| Formula | Space group | Case | Theory | Remark | Result |
|---|---|---|---|---|---|
| Al1 Ge1 Th1 | P6$_3$/mmc, hexagonal | - | DFT-PBEsol | - | ΔH$_f$ -0.6 eV atom⁻¹ |
| thallium(I) perrhenate (TlReO$_4$) | I4$_1$/a, tetragonal | - | DD-r²SCANH with spin-orbit coupling | - | calculated E$_g$ 4.6 eV |
| La4H9 | P4/mmm | wavelength: 633, thickness: 10 | r²SCAN+rVV10, for the best-conducting or the mean polarisation | - | lowest plasmon resonance energy (max-conductivity or avg. polarization) 1.15 eV |
| BCN | Amm2 | - | DFT-r2SCAN | - | calculated E$_g$ 1.1 eV |
| Y4N2Te3 | C2/m | - | r²SCAN with independent particles and r²SCAN's gap, where absorption reaches 1 per μm | by direct transitions alone, 0.46 eV above the indirect gap | photon energy at α = 1 × 10⁴ cm⁻¹ 1.30 eV |
| KNa2B3O6 | Cc | - | HSE06, on the structure from r²SCAN, of the electrons alone, at long wavelengths | - | n$_{HSE06}$ 1.516; HSE06 birefringence 0.104 |
| NiAs-type NbS | P63/mmc | - | PBEsol with the coupling to phonons | - | linear specific heat coefficient 7.60 mJ/(mol K²) |
| thenardite-type cadmium orthosilicate | - | - | DFT-r2SCAN | - | ΔH$_f$ -2.1 eV atom⁻¹ |
| B4 Ho1 Sc1 | Pmmm, orthorhombic | - | DFT-r2SCAN | - | V/N 11 Å3/atom |
| Au3 K3 Sb2 | R-3m, rhombohedral | - | r²SCAN+rVV10 with independent particles and r²SCAN+rVV10's gap | - | ε$_∞$ (IPA) 11.42; variation of the optical absorption onset with polarisation 0.72 eV |
| C4 U1 W4 | P4/m, tetragonal | - | DFT-r2SCAN | the magnetic order is undecided | maximum on-site magnetic moment 1.48 Bohr magnetons; μ_0M_s 0.01 T; magnitude of the spin polarisation P at the Fermi energy 9 %; magnetic energy difference ΔE = E$_{other}$ − E$_{FM}$ (lowest-energy other order) 0.0 meV per magnetic atom |
| Zr11Rh7 | P1 | - | DFT-r2SCAN | - | net magnetic moment μ 0.0 μ_B/atom |